Simulation summary

Calculations on K3MgZn2P3O12 (space group C2) with PBEsol0 yield a theoretical lowest direct band-gap energy E_dir of 6.883 eV.